Simulation summary

RPBE//r2SCAN+rVV10 run on (101) face of α-cristobalite (SiO2) bearing 4.9 single silanols (≡Si–OH) per square nanometre, reaction O-H* + InMe2(dmp) → O-InMe(dmp)* + CH4 (first ligand exchange; dmp = 3-dimethylaminopropyl), computational cell spanning 1.63 nm^2 (remark: r2SCAN+rVV10 missed its lab check on barriers) finished: intrinsic activation energy (adsorbed state to transition state) = 0.75 eV, energy of the activated complex with the isolated reactants taken as zero = 0.96 eV, reverse activation energy relative to the adsorbed products = 1.45 eV